K3Li2ZnF8 in C2/m | HSE06 | calculated bandgap energy: 2.56 eV
Ba4BiSbO in Cmcm | r²SCAN+rVV10 | modulus of elasticity in shear: 21.8 GPa | elastic modulus (E): 54.6 GPa | Poisson's ratio: 0.25 | density: 5.83 g/cc | bulk modulus of elasticity: 36.5 GPa | universal anisotropy: 0.17
Ba2AlPaO6 in Fm-3m | r2SCAN | n(Pa 5f) per atom summed over filled states: 1.6 | normalized first moment of the occupied Pa 5f projected density of states about the VBM: -1.64 eV | n(O 2p) per atom summed over filled states: 5.0 | normalized first moment of the occupied O 2p projected density of states about the VBM: -1.78 eV
TmRuSi in Pnma | r2SCAN | E_form: -0.93 eV/atom